| crystal | symmetry | method | density [g/cm³] | energy above competing phases [meV/atom] | cohesive energy [eV/atom] | states at Fermi level [per eV per atom] |
|---|---|---|---|---|---|---|
| CaPt2Au3 | P6/mmm | r2SCAN | 14.41 | 79 | 4.39 | 0.32 |